DFT results

Within scalar-relativistic Hartree-Fock, an isolated system of one neutral magnesium atom and one neutral bismuth atom (lowest-energy spin-unrestricted solution found) (remark: unlike r2SCAN's) is found to have a 2M_S at R = 2.2 Å of 3 and a 2M_S at R = 2.4 Å of 3.